Crystal	Symmetry	System	Functional	Remark	Defect formation enthalpy ΔHf [eV]
PdK2Se2	Immm, #71	neutral Se_Pd, 35-site supercell, all Δμ = 0 relative to the elemental phases	PET-OMat-S (machine-learned potential)	-	0.76
Ir6CrTi	P4/mmm, #123	neutral Cr_Ti, 32-site supercell, all Δμ = 0 relative to the elemental phases	GGA-PBEsol	-	2.05
ordered Sn0.5Ge0.5Se	-	neutral V_Sn (site 2 of 2) in a sheet, 32-site supercell, all Δμ = 0 relative to the elemental phases	MACE-MPA-0 (machine-learned potential)	-	0.83
VTaC2	P4mm	neutral V-on-Ta antisite (site 2 of 3), 48-atom cell, from the pure elements	r²SCAN	-	0.28
CrPO5	Cc	neutral P vacancy, 28-atom cell, from the pure elements	r2SCAN+rVV10	-	11.20
Ru7Hf4Si6	Im-3m, #229	neutral V_Hf, 34-site supercell, all Δμ = 0 relative to the elemental phases	optB86b-vdW	doubtful: it includes the strain energy of another functional's geometry	4.49
InSc3O2	Pmmn, #59	neutral V_O, 24-site supercell, all Δμ = 0 relative to the elemental phases	r²SCAN	-	6.46
Sr3La3Si4	C2	neutral Si vacancy (site 2 of 3), 30-atom cell, from the pure elements	r2SCAN+SOC	doubtful: it includes the strain energy of another functional's geometry	1.95
Cd2MgSeTe2	C2, #5	neutral Cd_i, 24-site supercell, all Δμ = 0 relative to the elemental phases	LDA	doubtful: it includes the strain energy of another functional's geometry	0.94
Rh8ZrSb2	Immm, #71	neutral Zr_i, 33-site supercell, all Δμ = 0 relative to the elemental phases	r²SCAN	-	-2.88
Sc2In2GaN5	R-3m	neutral In-on-Sc antisite, 30-atom cell, from the pure elements	r²SCAN	-	4.69
Ir5GaAl4	P4/mmm	neutral Ir vacancy (site 2 of 3), 40-atom cell, from the pure elements	LDA	doubtful: it includes the strain energy of another functional's geometry	1.54